DFT results

## BaTiAs2 (P63/mmc), +1.2% biaxial strain in the (0001) plane
HISS results
remark: without LO-TO splitting
maximum zone-center phonon frequency (no LO-TO splitting): 278 1/cm